Relaxed structures from a DFT study of the gas-phase ligand exchange SiH2(CH3)(N(CH3)2) + BH3 → SiH3N(CH3)2 + BH2CH3

They can include metastable forms and fragments. Learned potentials proposed many of the starting structures.

The reactants' complex (1 B, 3 C, 14 H, 1 N and 1 Si atoms, singlet), relaxed in ωB97X-D3(BJ):
20
pbc="F F F"
C 0.001 -2.193 -1.105
H -0.638 -3.074 -1.279
H 0.377 -1.825 -2.07
H 0.86 -2.511 -0.497
Si -0.998 -0.889 -0.251
H -2.071 -0.322 -1.095
H -1.609 -1.431 0.997
N 0 0.507 0.313
C -0.894 1.604 0.747
H -1.56 1.27 1.56
H -1.49 1.939 -0.11
H -0.278 2.445 1.095
C 0.901 0.127 1.42
H 1.522 -0.724 1.112
H 0.326 -0.138 2.322
H 1.567 0.975 1.639
B 0.867 0.986 -0.996
H 1.73 0.146 -1.165
H 0.067 1.025 -1.919
H 1.321 2.081 -0.716
